DFT results

PET-OMat-S (machine-learned potential) gives the neutral point defect V_Sr (next to 6 Pd and 2 Si) in Sr3Pd3Si (strontium palladium silicide) (P-1, #2) (relative to the pure elements, supercell of 28 atoms) an energy of formation of 2.1 eV.
PET-OMat-S (machine-learned potential) predicts that the neutral point defect Sr_In (next to 11 In and 1 Sr) in intermetallic SrIn8 (I4/mmm, #139) (27-atom supercell, In-rich conditions) has an energy of formation of 0.6 eV.
PBEsol predicts that the neutral point defect Cu_Al (site 3 of 4) in intermetallic CuAl7 (P4/mmm, #123) (32-atom supercell, Al-rich conditions) (remark: doubtful) has an energy of formation of 0.3 eV.
r2SCAN+SOC gives the neutral point defect Al_C (next to 6 Ti) in HfTi4Al2C3 (hafnium titanium aluminum carbide) (R-3m, #166) (relative to the pure elements, supercell of 40 atoms) (remark: doubtful: it includes the strain energy of another functional's geometry) an energy of formation of 5.9 eV.
LAK predicts that a neutral C vacancy in W2Cr2CN3 (P-6m2) (32-atom cell, from the pure elements) (remark: doubtful: it includes the strain energy of another functional's geometry) has an energy of formation of 0.2 eV.
MACE-MPA-0 (machine-learned potential) predicts that the neutral point defect V_Zr in intermetallic ZrRhPdAl (I-4m2, #119) (relative to the pure elements, supercell of 32 atoms) has an energy of formation of 2.4 eV.
r²SCAN predicts that the neutral point defect Sc_i in Sc7P3 (scandium phosphide) (P63mc, #186) (40-atom supercell, Sc-rich conditions) has an energy of formation of 3.6 eV.
PBEsol gives the neutral point defect Zn_W in intermetallic HfWZn4 (F-43m, #216) (relative to the pure elements, supercell of 24 atoms) an energy of formation of -0.4 eV.
PET-OMat-S (machine-learned potential) gives the neutral point defect V_Ti (4-fold site) in Ti5Ni4P4 (titanium nickel phosphide) (P-1, #2) (relative to the pure elements, supercell of 26 atoms) an energy of formation of 2.7 eV.
MACE-MPA-0 (machine-learned potential) predicts that the neutral point defect V_Au (next to 6 Ba and 1 Pd) in intermetallic Ba6PdAu2Ag (R3, #146) (relative to the pure elements, supercell of 30 atoms) has an energy of formation of 1.4 eV.
PBEsol predicts that the neutral point defect V_Au in RbKAuP (rubidium potassium gold phosphide) (Amm2, #38) (relative to the pure elements, supercell of 32 atoms) (remark: doubtful) has an energy of formation of 1.8 eV.
PBEsol predicts that the neutral point defect O_i in HfZr2C2N (P3m1, #156) (relative to the pure elements, supercell of 24 atoms) has an energy of formation of 0.0 eV.
rVV10 predicts that the neutral point defect V_Te (site 3 of 6) in TiMo3Se2Te6 (P3m1, #156) (relative to the pure elements, supercell of 36 atoms) has an energy of formation of 2.5 eV.
MACE-MPA-0 (machine-learned potential) gives the neutral point defect Bi_Sb (site 1 of 2) in Sr8BiSb5 (strontium bismuth antimonide) (I-4, #82) (relative to the pure elements, supercell of 28 atoms) an energy of formation of 0.3 eV.
r2SCAN+D3(BJ) gives the neutral point defect Au_Cu in intermetallic AuCu4 (C2/m, #12) (30-atom supercell, Au-rich conditions) an energy of formation of 0.1 eV.
r2SCAN+rVV10 gives the neutral point defect Sr_Ca in SrCaMgPAs (Cmc21, #36) (relative to the pure elements, supercell of 60 atoms) an energy of formation of 0.2 eV.
r²SCAN gives the neutral point defect Ni_Rh in intermetallic Mg3Rh2NiIn3 (P-62m, #189) (relative to the pure elements, supercell of 27 atoms) an energy of formation of 1.0 eV.
SevenNet-l3i5 (machine-learned potential) predicts that the neutral point defect V_Ge (next to 2 S and 4 Te) in Sn3Ge3STe5 (P1, #1) (relative to the pure elements, supercell of 24 atoms) (remark: doubtful) has an energy of formation of 0.3 eV.
SevenNet-l3i5 (machine-learned potential) gives the neutral point defect V_Se (site 1 of 2) in NbW3S4Se4 (P-6m2, #187) (relative to the pure elements, supercell of 36 atoms) (remark: doubtful: it includes the strain energy of another functional's geometry) an energy of formation of 2.3 eV.
optB88-vdW gives a neutral Al-on-B antisite in ScAl2B6 (P6/mmm) (54-atom cell, from the pure elements) (remark: doubtful: it includes the strain energy of another functional's geometry) an energy of formation of 3.9 eV.
r²SCAN predicts that the neutral point defect V_Ti in intermetallic Ti2NbZn (P4/mmm, #123) (relative to the pure elements, supercell of 32 atoms) has an energy of formation of 2.4 eV.
SCAN predicts that the neutral point defect V_Ga (site 2 of 2) in Ga3AlN4 (gallium aluminum nitride) (I-42m, #121) (relative to the pure elements, supercell of 32 atoms) (remark: doubtful: it includes the strain energy of another functional's geometry) has an energy of formation of 7.2 eV.
LDA gives a neutral As vacancy (site 1 of 5) in Ga6As5Sb (P3m1) (36-atom cell, from the pure elements) (remark: doubtful: it includes the strain energy of another functional's geometry) an energy of formation of 2.7 eV.
MACE-MPA-0 (machine-learned potential) gives the neutral point defect B_i in VB3 (vanadium boride) (R-3m, #166) (32-atom supercell, V-rich conditions) an energy of formation of 2.0 eV.